Computed values

According to PBEsol, Rh3Au [Pm-3m] has a bulk modulus of 256 GPa.
According to MACE-MPA-0 (machine-learned potential), tetragonal Mg3Ir2Rh [P4/mmm, #123] has a bulk modulus of 130 GPa.